V_O near the interface of SiO2 on Si0.75Ge0.25(001), Si0.75Ge0.25 lattice-matched in plane to Si, 5.7 Å into the amorphous SiO2 from interface 1, total charge 0, reaction: Si-Si + HCl → Si-Cl + H-Si
functional: DFT (r2SCAN)
remark: one path at one site in one model; an end point may not be fully relaxed; may include a change elsewhere in the stack; more than one step, with one saddle converged; not checked against measurements
reverse barrier: 2.67 eV

a-InGaO (In:Ga = 1:1), Ga atom (with a share of the trapped electrons; neighbours O at 1.88, 1.90 and 1.95 Å; nearest metal In at 2.70 Å; 4.09 Å from the defect) at interstitial H (charge -1; as a hydroxyl; nearest metals Ga at 2.3 Å, Ga at 2.5 Å, In at 2.6 Å, Ga at 2.6 Å and In at 2.9 Å)
functional: DFT (r2SCAN)
remark: such values missed their lab check; a learned potential made the glass; metals trap two of the electrons, and in HSE06 such forms are almost never as stable as charge +1; includes a lasting rearrangement of the glass
quadrupole coupling C_Q of ⁷¹Ga: -14.5 MHz
field-gradient asymmetry η: 0.73

W/Cu(110) (single adatom, 1.5% biaxial compression)
functional: r²SCAN+rVV10
remark: the adatom is metastable, as it's lower once it enters or rearranges the surface; the adatom is partly embedded, or the surface buckles under it
energy change on exchange with a surface atom: -0.595 eV

monoclinic hafnia, substitutional Mg on the Hf site neighboring substitutional Y on the Hf site, charge 0, spin 1/2, about C1 symmetry, nucleus: Mg with 6 O at 1.98 to 2.30 Å, part of the defect, 2.3 Å from the atom with the most spin
functional: DD-PBE0 on HSE06 geometries
remark: the isotropic part lacks core polarization
isotropic ²⁵Mg hyperfine coupling a: 0.71 MHz
axial ²⁵Mg hyperfine coupling b (A∥ = a + 2b): -0.25 MHz

α-cristobalite SiO2(101) surface with 4.9 single silanol groups per nm², band of the bend of OH bonded to Si (mixed with the Si-O stretch of OH bonded to Si; motion of the slab's own bonds; the 2nd highest in wavenumber of 3 such; one mode per cell) at the reacting site before the step Hf-O-H* + HfCl4 → Hf-O-HfCl3* + HCl (earlier: HfCl4 binds at O-H and loses Cl as HCl, then H2O replaces the grafted group's Cl with OH, releasing HCl (three times)), 1.6 nm² surface cell
functional: rev-vdW-DF2
remark: not checked against measurements
infrared intensity (per cell, field normal to the surface): 3.1 km/mol

the intermediate in the aqueous cleavage of the Sn-O bond of Sn(OH)3-OSn(OH)3 (a cluster model of SnO2) by F⁻, 4 further explicit waters, etchant at 1 mol/L, a path on which the metal first binds the new group; at this point: with the bond whole and a new group other than water on the metal
functional: ωB97M-V/SMD//B3LYP-D4
Sn-O Wiberg bond order (bond to the leaving group): 0.42
intrinsic atomic orbital charge on the central Sn: 1.98 e
intrinsic atomic orbital charge on the leaving O: -0.85 e
Sn-F Wiberg bond order (new bond): 0.41

reaction SiH(SiH3)2-SiH3 + HF (Si-Si cleavage, aqueous, Si cluster model), adduct-free direct pathway, 1 M etchant, 2 added explicit waters
functional: LC-ωPBE-D3(BJ)/SMD//B3LYP-D4
remark: this method missed its lab check
Gibbs energy barrier at 25 °C (largest rise from the reactants or any minimum reached first): 148.5 kJ/mol
log10 of the Eyring rate per bond in s⁻¹ (25 °C, 1 mol/L of etchant): -13.2

Ge(OGeH3)(OH)2-OGeH3 + H3O⁺ (aq), TS3 of acid hydrolysis of Ge-O, GeO2 cluster model, 3 further explicit waters, etchant at 1 mol/L, associative path; at this point: Ge-O breaks
functional: ωB97M-V/SMD//B3LYP-D4
Ge-O Wiberg bond order (bond to the leaving group): 0.20
intrinsic atomic orbital charge on the central Ge: 1.74 e
intrinsic atomic orbital charge on the leaving O: -0.81 e

a-InGaO (In:Ga = 1:5), O atom (bonded to 1 In and 2 Ga; 3.89 Å from the defect) at interstitial H (charge -1; as a hydroxyl; nearest metals In at 2.5 Å, Ga at 2.6 Å, Ga at 2.6 Å, In at 3.0 Å and Ga at 3.2 Å)
functional: DFT (r2SCAN)
remark: such values missed their lab check; a learned potential made the glass; metals trap two of the electrons, and in HSE06 such forms are almost never as stable as charge +1
quadrupole coupling C_Q of ¹⁷O: 4.93 MHz
field-gradient asymmetry η: 0.54

Co substituting for Sc at the Σ3 (112)[1-10] symmetric tilt grain boundary in L12 Al3Sc, 0.61 solute atoms per nm²
functional: LAK + Landauer transport
remark: the same calculation in r2SCAN missed its lab check on pure metals' clean boundaries; may not be converged
specific resistance added to the clean boundary's: 0.17 fΩ m²
specific resistance: 1.94 fΩ m²
mean electron reflection probability: 52.2 %
Landauer conductance per area: 0.2683 ×10¹⁵ S/m²

chlorine substituting for oxygen in amorphous indium gallium zinc oxide (In:Ga:Zn = 3:2:1), host O site with Ga/Zn/In/In neighbours originally at 1.89/1.94/2.18/2.49 Å
functional: HISS
remark: a learned potential made the glass; not checked against measurements; one site in one model; includes a lasting rearrangement of the glass
Fermi level, counted upwards from the conduction band minimum, at which the ion takes two electrons and parts into a neutral O vacancy and a distant ion (charge +1): 0.43 eV

aqueous H2O2 with F⁻ oxidizing the Ge-Ge bond of the germanium model cluster Ge(OH)3-GeH3, +3 explicit H2O, [preassociated etchant] = 1 M, stepwise oxidation
functional: PBE0-D3(BJ)/SMD//B3LYP-D4
remark: this method missed its lab check; ωB97M-V's barriers for Ge and SiGe are far above those from measured etch rates
Gibbs energy barrier at 25 °C (largest rise from the reactants or any minimum reached first): 98.9 kJ/mol
log10 of the Eyring rate per bond in s⁻¹ (25 °C, 1 mol/L of preassociated etchant): -4.5

wurtzite aluminum nitride, substitutional Ca on the Al site neighboring interstitial H, spin state with total moment 0 μB for defect charge 0 and 1 μB for defect charge -1, metastable form of the defect at charge -1
functional: hybrid DFT (HSE06)
remark: one charge is never the lowest (negative U); such energies were too low in their lab check
vertical photoionization energy (electron release from charge -1): 3.60 eV
vertical emission energy if radiative (hole capture at charge -1): 2.00 eV

bare Al(111), ordered monolayer of the phosphonic acid C4H11O3P (R-PO(OH)2 → RPO3* + H2, R = butyl)
functional: BEEF-vdW on rev-vdW-DF2 geometries
remark: not checked against measurements; a thicker slab binds a little more weakly; a small difference, which magnifies errors; at one density or more, the molecules pull a cation off the surface, and may etch it
reaction energy per added molecule (on going from 4.15 to 4.84 per nm², negative if favourable): -8.0 eV

(111) face of silicon with all top-layer atoms singly terminated by OH, etch step (*Si)3Si(OH) + H2O(g) → (*Si)2Si(OH)2 + *SiH (H2O breaking the Si-Si back bond), cell area 1.15 nm²
functional: HSE06-D3(BJ)//r²SCAN+rVV10 with a CCSD(T) cluster correction
remark: not checked against measurements
adsorption energy before reaction (negative if bound): -0.75 eV
reaction energy (from the separated reactants to the product): -0.41 eV

monoclinic gallium(III) oxide, substitutional C on the O site neighboring a missing O atom, 4-fold Ga-coordinated O site (mean distance 2.01 Å) and 3-fold Ga-coordinated O site (mean distance 1.87 Å), total magnetic moment 0 μB for q = +2 and 1 μB for q = +1, metastable configuration for q = +1
functional: hybrid DFT (HSE06)
remark: one charge is never the lowest (negative U)
transition level above valence band (+2/+1): 3.46 eV
transition level below conduction band (+2/+1): 0.75 eV

gaseous Cu(NH2), name: amidocopper
functional: binary-encounter-Bethe (BEB) theory on G0W0 levels//ωB97X-D3(BJ)
remark: not checked against measurements
total electron-impact ionization cross section at 10 eV: 0.220 Å²
total electron-impact ionization cross section at 12 eV: 0.688 Å²
total electron-impact ionization cross section at 15 eV: 1.51 Å²
total electron-impact ionization cross section at 20 eV: 2.84 Å²
total electron-impact ionization cross section at 30 eV: 4.62 Å²
total electron-impact ionization cross section at 50 eV: 6.33 Å²

tetragonal molybdenum disilicide (space group #139), Rh diffusion by exchange with a vacancy, Mo-site substitutional–vacancy pair, vacancy also on the Mo site
functional: optB86b-vdW on r²SCAN geometries
remark: not checked against measurements; an upper bound; activation energies built on it missed their lab check
migration barrier (within the (001) plane): 5.65 eV
upper bound on the migration barrier (in all three dimensions): 6.90 eV
top of the highest hop in which the guest moves (above the lowest guest-vacancy pair): 3.61 eV

the aqueous cleavage of the Mo-O bond of MoO2(OH)-OMoO2OH (a cluster model of MoO3) by HBr, 3 further explicit waters, etchant at 1 mol/L, its parts already together, a path on which the metal first binds the new group
functional: PBE0-D3(BJ)/SMD//B3LYP-D4
remark: this method missed its lab check; the change with temperature is unreliable; the vibrations don't confirm a saddle; the metal has fewer neighbors than in many solids, so may react far more easily than its film; the metal may hold too few waters; ωB97M-V's barriers on metals are below measured ones; forms with a further bridge, which can be much lower, were left out
log10 of the Eyring rate per bond in s⁻¹ (80 °C, 1 mol/L of preassociated etchant): 2.9

perovskite-phase BaZrO3 with 1 lanthanum and 1 lithium co-substituted for barium in every 8 formula units, stress-free Pm cell, most stable ordering found, pseudocubic frame with a ≤ b ≤ c, single-domain state at 0 K, strain held fixed
functional: r²SCAN+rVV10 with PBEsol's Born charges and ε∞
remark: this method missed its lab check; a very soft mode makes the permittivity uncertain along one axis; the cell is polar, so this may be a frozen ferroelectric's response
mean static permittivity: 60.7
static permittivity along a: 62.5
static permittivity along b: 44.5
static permittivity along c: 75.1

bare GaN(10-10), C atom (in C2H5; bonded to 3 H and C; 2.7 Å above the adsorbate-free surface's top heavy atom) of reacted AlEt3 (split into C2H5Al (on Ga and N) and 2 × C2H5 (on Ga)), coverage 1.01 per nm²
functional: r²SCAN+rVV10
remark: other products may be lower
bond length C-H: 1.09 Å
bond length C-C: 1.53 Å

Al2Sc (space group Fd-3m), free-standing 1.83 nm thick (100) film, 19 atomic layers, both faces Al-terminated, 300 K, current along the less conductive in-plane <110> axis
functional: RPBE on rescaled r²SCAN geometries
remark: not checked against measurements
ballistic conductance per width: 8.36 G₀/nm
ballistic conductance per cross-sectional area: 0.350 ×10¹⁵ S/m²
ratio to the bulk's ballistic conductance per area: 0.657
ratio to the bulk's conductivity (at the same constant relaxation time): 0.463

Sc-doped, O-deficient tetragonal ZrO2 (P42/nmc) with Sc on 12.5% of cation sites and compensating vacancies on 3.12% of O sites, epitaxially strained to the (001) plane of the polar phase at +2% biaxial strain, in its own lowest-energy orientation, single Zr28Sc4O62 SQS
functional: r²SCAN+rVV10
remark: not checked against measurements; the tetragonal cell is distorted, and is tetragonal only on average
shortest edge of the pseudocubic cell: 5.123 Å
middle edge of the pseudocubic cell: 5.165 Å
longest edge of the pseudocubic cell: 5.336 Å

reaction Rh(EtCp)(chd)* → Rh(cyclo[CH2CHCHCHCHCH])(EtCp)* + H* on Rh(211) precovered with 1.1 (EtCp) per nm², 1.78 nm² cell, chd: 1,3-cyclohexadiene
functional: rev-vdW-DF2
remark: this method missed its lab check on clean surfaces' barriers; an adsorbate's ring lies on the surface, and has nearly left its metal
activation barrier from the adsorbed reactant: 0.57 eV